Calculations on nickel diselenide (P-3m1) with optB86b-vdW (remark: doubtful: it includes the strain energy of another functional's geometry) yield an energy relative to the pyrite structure of -26.54 meV/atom.